beta-LiAsSe2 was studied in PW91, where its formation energy equals -0.58 eV per atom.
RuCo3Ni2 in Pmmm, #47 was studied in DFT (PBEsol), where its formation energy equals 0.09 eV per atom.